the aqueous cleavage of the Hf-O bond of Hf(OH)3-OHf(OH)3 (a cluster model of HfO2) by F⁻, no further explicit waters, etchant at 1 mol/L, a path on which the metal first binds the new group
functional: LC-ωPBE-D3(BJ)/SMD//B3LYP-D4
remark: this method missed its lab check; the change with temperature is unreliable; the metal has fewer neighbors than in many solids, so may react far more easily than its film; the metal may hold too few waters; with so few waters the separated reactants lie too high, so the etchant seems too reactive; ωB97M-V's barriers on metals are below measured ones; forms with a further bridge, which can be much lower, were left out
log10 of the Eyring rate per bond in s⁻¹ (80 °C, 1 mol/L of etchant): -3.5

aqueous Ge-Si oxidation by CH3CO3H (SiGe cluster model: GeH(GeH$_{3}$)$_{2}$-SiH$_{3}$), one-step oxidation, [etchant] = 1 M, 3 extra explicit H2O
functional: ωB97M-V/C-PCM//B3LYP-D4
remark: this method missed its lab check; the change with temperature is unreliable; ωB97M-V's barriers for Ge and SiGe are far above those from measured etch rates
log10 of the Eyring rate per bond in s⁻¹ (80 °C, 1 mol/L of etchant): -6.9

the aqueous oxidation of the Ge-H bond of GeH2(GeH3)-H (a cluster model of germanium) by H2O2, 3 further explicit waters, etchant at 1 mol/L, one-step oxidation
functional: LC-ωPBE-D3(BJ)/SMD//B3LYP-D4
remark: this method missed its lab check; the change with temperature is unreliable; B3LYP-D4 and ωB97M-V disagree, so the saddle may be misplaced; ωB97M-V's barriers for Ge and SiGe are far above those from measured etch rates
log10 of the Eyring rate per bond in s⁻¹ (80 °C, 1 mol/L of etchant): -16.8

reaction of HF(aq) with the low-k SiOCH model cluster Si(CH$_{3}$)$_{3}$-OH that cleaves the Si–O bond, extra explicit H2O: 3, etchant: 1 mol/L, pathway: direct, no adduct
functional: LC-ωPBE-D3(BJ)/SMD//B3LYP-D4
remark: this method missed its lab check; the change with temperature is unreliable
log10 of the Eyring rate per bond in s⁻¹ (80 °C, 1 mol/L of etchant): -2.4

splitting of the Si-H bond of the SiGe model compound SiH(GeH$_{3}$)$_{2}$-H by the F⁻ anion in water, associative attack at 1 molar etchant, with 3 more water molecules included explicitly
functional: ωB97M-V/C-PCM//B3LYP-D4
remark: this method missed its lab check; the change with temperature is unreliable
log10 of the Eyring rate per bond in s⁻¹ (80 °C, 1 mol/L of etchant): -6.4

water attack on cluster-modeled SiGe (SiH$_{3}$-GeH$_{3}$) with Si-Ge bond rupture in aqueous solution, extra explicit H2O: 3, medium: pure water, mechanism: direct with no adduct
functional: PBE0-D3(BJ)/SMD//B3LYP-D4
remark: this method missed its lab check; the change with temperature is unreliable; ωB97M-V's barriers for Ge and SiGe are far above those from measured etch rates
log10 of the Eyring rate per bond in s⁻¹ (80 °C, in pure water): -3.2
log10 of the Eyring rate per bond in s⁻¹ (160 °C, in pure water): -1.6

breaking of the Si–N bond by two molecules of aqueous HF in a Si(OH)$_{3}$-N(SiH$_{3}$)$_{2}$ cluster representing silicon nitride, 3 additional explicit water molecules, 1 M preassociated etchant, associative pathway
functional: LC-ωPBE-D3(BJ)/SMD//B3LYP-D4
remark: this method missed its lab check; the change with temperature is unreliable; ωB97M-V's Si-N barriers are far below those from measured etch rates
log10 of the Eyring rate per bond in s⁻¹ (80 °C, 1 mol/L of preassociated etchant): 1.6

W-O bond breaking by H$_{3}$PO$_{4}$(aq) in WO$_{3}$ modeled as a WO$_{2}$(OH)-OWO$_{2}$OH cluster, 1 M etchant, 3 more waters treated explicitly, bond from the metal to the incoming group forms first
functional: r2SCAN-D4/SMD//B3LYP-D4
remark: this method missed its lab check; the change with temperature is unreliable; rough, as its top isn't a saddle; the metal has fewer neighbors than in many solids, so may react far more easily than its film; the metal may hold too few waters; ωB97M-V's barriers on metals are below measured ones; forms with a further bridge, which can be much lower, were left out
log10 of the Eyring rate per bond in s⁻¹ (80 °C, 1 mol/L of etchant): 7.7
log10 of the Eyring rate per bond in s⁻¹ (160 °C, 1 mol/L of etchant): 8.6

oxidative attack of H$_{2}$O$_{2}$ on the In–P bond of the In(OH)$_{2}$(H$_{2}$O)–PH$_{2}$ cluster model of InP in water, 3 additional explicit water molecules, 1 M etchant, stepwise oxidation
functional: ωB97M-V/C-PCM//B3LYP-D4
remark: this method missed its lab check; the change with temperature is unreliable; probably too high, as this functional overestimates saddles with a long O-O bond; the metal has fewer neighbors than in many solids, so may react far more easily than its film; the metal may hold too few waters; ωB97M-V's barriers on metals are below measured ones
log10 of the Eyring rate per bond in s⁻¹ (80 °C, 1 mol/L of etchant): -6.8

aqueous cleavage of the Ge-O bond of Ge(GeH3)3-OGeH3 (a cluster model of germanium's native oxide) by OH⁻, associative attack at 1 molar etchant, with 3 more water molecules included explicitly
functional: ωB97M-V/C-PCM//B3LYP-D4
remark: this method missed its lab check; the change with temperature is unreliable; rough, as its top isn't a saddle
log10 of the Eyring rate per bond in s⁻¹ (80 °C, 1 mol/L of etchant): 5.1

water attack on Si(OH)$_{3}$-H with Si–H bond rupture in aqueous media, pure water, 3 explicit water molecules added, via the associative pathway
functional: ωB97M-V/C-PCM//B3LYP-D4
remark: this method missed its lab check; the change with temperature is unreliable
log10 of the Eyring rate per bond in s⁻¹ (80 °C, in pure water): -4.7
log10 of the Eyring rate per bond in s⁻¹ (160 °C, in pure water): -3.0

HF-assisted hydrolysis of the Si–Cl bond in SiCl(OH)$_{2}$-Cl in aqueous solution, associative attack at 1 molar etchant, with 3 more water molecules included explicitly
functional: PBE0-D3(BJ)/SMD//B3LYP-D4
remark: this method missed its lab check; the change with temperature is unreliable
log10 of the Eyring rate per bond in s⁻¹ (80 °C, 1 mol/L of etchant): 3.8

F⁻-assisted hydrolysis of the Si–Ge bond in SiH$_{2}$(GeH$_{3}$)-GeH$_{3}$ (SiGe cluster model) in aqueous solution, extra explicit H2O: 3, etchant: 1 mol/L, pathway: direct, no adduct
functional: PBE0-D3(BJ)/SMD//B3LYP-D4
remark: this method missed its lab check; the change with temperature is unreliable; ωB97M-V's barriers for Ge and SiGe are far above those from measured etch rates
log10 of the Eyring rate per bond in s⁻¹ (80 °C, 1 mol/L of etchant): -2.7

the aqueous cleavage of the Si-N bond of Si(NHSiH3)(NH2)2-NHSiH3 (a cluster model of silicon nitride) by HF, 3 further explicit waters, etchant at 1 mol/L, associative path
functional: r2SCAN-D4/SMD//B3LYP-D4
remark: this method missed its lab check; the change with temperature is unreliable; probably overstates the barrier, as another protonated group would leave first; ωB97M-V's Si-N barriers are far below those from measured etch rates
log10 of the Eyring rate per bond in s⁻¹ (80 °C, 1 mol/L of etchant): 4.4

aqueous oxidation of the Si-Si bond of SiH-Si at a corner of a ten-atom cage cut from silicon and capped with H, as on a (111) face (a cluster model of silicon) by HO2⁻, 3 additional explicit water molecules, 1 M etchant, stepwise oxidation
functional: ωB97M-V/C-PCM//B3LYP-D4
remark: this method missed its lab check; the change with temperature is unreliable
log10 of the Eyring rate per bond in s⁻¹ (80 °C, 1 mol/L of etchant): 5.3

P–O bond cleavage in PO(OH)$_{2}$-OSi(OH)$_{3}$ (phosphosilicate glass model cluster) via acidic hydrolysis with aqueous H$_{3}$O⁺, associative attack at 1 molar etchant, with 3 more water molecules included explicitly
functional: r2SCAN-D4/SMD//B3LYP-D4
remark: this method missed its lab check; the change with temperature is unreliable; probably too high, as the hydronium must stay beside the bond
log10 of the Eyring rate per bond in s⁻¹ (80 °C, 1 mol/L of etchant): -5.5
log10 of the Eyring rate per bond in s⁻¹ (160 °C, 1 mol/L of etchant): -4.2

H$_{2}$SO$_{4}$-mediated Si–O bond hydrolysis in Si(OH)$_{3}$–OSi(OH)$_{3}$ (SiO$_{2}$ cluster model) in water, 3 additional explicit water molecules, 1 M preassociated etchant, associative pathway
functional: ωB97M-V/C-PCM//B3LYP-D4
remark: this method missed its lab check; the change with temperature is unreliable
log10 of the Eyring rate per bond in s⁻¹ (80 °C, 1 mol/L of preassociated etchant): 1.6
log10 of the Eyring rate per bond in s⁻¹ (160 °C, 1 mol/L of preassociated etchant): 1.7

aqueous Hf(OH)$_{3}$-OHf(OH)$_{3}$ + OH⁻ reaction (Hf–O cleavage, HfO$_{2}$ cluster model), 1 M etchant, +3 explicit H2O, hydrolytic cleavage
functional: r2SCAN-D4/SMD//B3LYP-D4
remark: this method missed its lab check; the change with temperature is unreliable; the metal has fewer neighbors than in many solids, so may react far more easily than its film; the metal may hold too few waters; ωB97M-V's barriers on metals are below measured ones; forms with a further bridge, which can be much lower, were left out
log10 of the Eyring rate per bond in s⁻¹ (80 °C, 1 mol/L of etchant): 5.6

aqueous-phase reaction of H2O with Ge(GeH$_{3}$)$_{2}$F-GeH$_{3}$ (Ge cluster model) that breaks the Ge-Ge bond, extra explicit H2O: 3, medium: pure water, mechanism: direct with no adduct
functional: r2SCAN-D4/SMD//B3LYP-D4
remark: this method missed its lab check; the change with temperature is unreliable; a lower path may exist; ωB97M-V's barriers for Ge and SiGe are far above those from measured etch rates
log10 of the Eyring rate per bond in s⁻¹ (80 °C, in pure water): -10.0
log10 of the Eyring rate per bond in s⁻¹ (160 °C, in pure water): -7.2

aqueous oxidation of the Si-H bond of Si(OSiH3)2(SiH3)-H (a cluster model of silicon's native oxide) by H2O2, 3 additional explicit water molecules, 1 M etchant, stepwise oxidation
functional: LC-ωPBE-D3(BJ)/SMD//B3LYP-D4
remark: this method missed its lab check; the change with temperature is unreliable
log10 of the Eyring rate per bond in s⁻¹ (80 °C, 1 mol/L of etchant): -8.4

splitting of the silicon model compound SiH$_{2}$(OH)-SiH$_{2}$OH at the Si-Si bond by the HF$_{2}$⁻ anion in water, associative attack at 1 molar etchant, with 3 more water molecules included explicitly
functional: DLPNO-CCSD(T)/CBS//B3LYP-D4 plus ωB97M-V/SMD solvation
remark: this method missed its lab check; the change with temperature is unreliable
log10 of the Eyring rate per bond in s⁻¹ (80 °C, 1 mol/L of etchant): -0.6

aqueous Si-N bond scission in Si(NH$_{2}$)$_{3}$-N(SiH$_{3}$)$_{2}$ (a cluster representing silicon nitride) by H$_{3}$PO$_{4}$ in the presence of H$_{3}$O⁺, 3 additional explicit water molecules, 1 M preassociated etchant, associative pathway
functional: LC-ωPBE-D3(BJ)/SMD//B3LYP-D4
remark: this method missed its lab check; the change with temperature is unreliable; probably overstates the barrier, as another protonated group would leave first; ωB97M-V's Si-N barriers are far below those from measured etch rates
log10 of the Eyring rate per bond in s⁻¹ (80 °C, 1 mol/L of preassociated etchant): 4.9
log10 of the Eyring rate per bond in s⁻¹ (160 °C, 1 mol/L of preassociated etchant): 6.2

water attack on cluster-modeled SiGe (GeHF$_{2}$-SiH$_{3}$) with Ge-Si bond rupture in aqueous solution, pure water, 3 explicit water molecules added, via the associative pathway
functional: PBE0-D3(BJ)/SMD//B3LYP-D4
remark: this method missed its lab check; the change with temperature is unreliable; ωB97M-V's barriers for Ge and SiGe are far above those from measured etch rates
log10 of the Eyring rate per bond in s⁻¹ (80 °C, in pure water): -11.7
log10 of the Eyring rate per bond in s⁻¹ (160 °C, in pure water): -8.5

aqueous cleavage of the Ti-N bond of Ti(OOH)(OH)2-NHTi(OH)3 (a cluster model of titanium nitride in peroxide) by HF, 1 M etchant, 3 more waters treated explicitly, bond from the metal to the incoming group forms first
functional: ωB97M-V/C-PCM//B3LYP-D4
remark: this method missed its lab check; the change with temperature is unreliable; the metal has fewer neighbors than in many solids, so may react far more easily than its film; the metal may hold too few waters; ωB97M-V's barriers on metals are below measured ones; forms with a further bridge, which can be much lower, were left out
log10 of the Eyring rate per bond in s⁻¹ (80 °C, 1 mol/L of etchant): 7.5

Si–O bond cleavage in Si(OH)$_{3}$-OSi(OH)$_{3}$ (SiO$_{2}$ cluster model) by acetic acid in aqueous solution, associative attack at 1 molar etchant, with 3 more water molecules included explicitly
functional: PBE0-D3(BJ)/SMD//B3LYP-D4
remark: this method missed its lab check; the change with temperature is unreliable
log10 of the Eyring rate per bond in s⁻¹ (80 °C, 1 mol/L of etchant): 0.4

HF-assisted hydrolysis of the Si–F bond in Si(OH)$_{3}$-F in aqueous solution, associative attack at 1 molar etchant, with 3 more water molecules included explicitly
functional: PBE0-D3(BJ)/SMD//B3LYP-D4
remark: this method missed its lab check; the change with temperature is unreliable
log10 of the Eyring rate per bond in s⁻¹ (80 °C, 1 mol/L of etchant): 0.0

aqueous cleavage of the Si-H bond of Si(AsH2)(SiH3)(OH)-H (a cluster model of silicon with arsenic) by F⁻, associative attack at 1 molar etchant, with 3 more water molecules included explicitly
functional: PBE0-D3(BJ)/SMD//B3LYP-D4
remark: this method missed its lab check; the change with temperature is unreliable
log10 of the Eyring rate per bond in s⁻¹ (80 °C, 1 mol/L of etchant): -1.5

Ge-Ge bond cleavage in Ge(GeH$_{3}$)(OH)$_{2}$-GeH$_{3}$ (a cluster model of germanium) by HF$_{2}$⁻ in aqueous solution, associative attack at 1 molar etchant, with 3 more water molecules included explicitly
functional: ωB97M-V/C-PCM//B3LYP-D4
remark: this method missed its lab check; the change with temperature is unreliable; a lower path may exist; ωB97M-V's barriers for Ge and SiGe are far above those from measured etch rates
log10 of the Eyring rate per bond in s⁻¹ (80 °C, 1 mol/L of etchant): -7.6

aqueous cleavage of the Si-N bond of Si(NH2)2F-NHSiH3 (a cluster model of silicon nitride) by acetic acid, associative attack at 1 molar etchant, with 3 more water molecules included explicitly
functional: LC-ωPBE-D3(BJ)/SMD//B3LYP-D4
remark: this method missed its lab check; the change with temperature is unreliable; probably overstates the barrier, as another protonated group would leave first; ωB97M-V's Si-N barriers are far below those from measured etch rates
log10 of the Eyring rate per bond in s⁻¹ (80 °C, 1 mol/L of etchant): 5.1

aqueous oxidation of the Si-Si bond of SiH(OH)-SiH2 in the ring SiH(OH)(SiH2)4 (a cluster model of amorphous silicon) by H2O2, 3 additional explicit water molecules, 1 M etchant, stepwise oxidation
functional: ωB97M-V/C-PCM//B3LYP-D4
remark: this method missed its lab check; the change with temperature is unreliable
log10 of the Eyring rate per bond in s⁻¹ (80 °C, 1 mol/L of etchant): -1.3

aqueous cleavage of the Hf-O bond of Hf(OH)3-OTi(OH)3 (a cluster model of doped or mixed HfO2) by F⁻, 1 M etchant, 3 more waters treated explicitly, bond from the metal to the incoming group forms first
functional: LC-ωPBE-D3(BJ)/SMD//B3LYP-D4
remark: this method missed its lab check; the change with temperature is unreliable; the metal has fewer neighbors than in many solids, so may react far more easily than its film; the metal may hold too few waters; ωB97M-V's barriers on metals are below measured ones; forms with a further bridge, which can be much lower, were left out
log10 of the Eyring rate per bond in s⁻¹ (80 °C, 1 mol/L of etchant): 3.7

the aqueous cleavage of the Si-N bond of SiH-NH at a corner of the cage Si4(NH)6, whose other corners bear H (a cluster model of silicon nitride) by water (helped by H3PO4), 3 further explicit waters, etchant at 1 mol/L, associative path
functional: PBE0-D3(BJ)/SMD//B3LYP-D4
remark: this method missed its lab check; the change with temperature is unreliable; rough, as its top isn't a saddle; ωB97M-V's Si-N barriers are far below those from measured etch rates
log10 of the Eyring rate per bond in s⁻¹ (80 °C, 1 mol/L of etchant): 10.2
log10 of the Eyring rate per bond in s⁻¹ (160 °C, 1 mol/L of etchant): 9.7